HfZrO₄ (#4), Ba at the Zr position (BaZr), an ordered alloy | HSE06 (remark: this charge state isn't settled) | distance from the Ba atom to its nearest neighbour, O (charge +4): 2.45 Å | displacement of the Ba atom from the lattice site (charge +4): 0.46 Å | distance from the Ba atom to its nearest neighbour, O (charge +2): 2.43 Å | displacement of the Ba atom from the lattice site (charge +2): 0.44 Å | distance from the Ba atom to its nearest neighbour, O (charge 0): 2.45 Å | displacement of the Ba atom from the lattice site (charge 0): 0.46 Å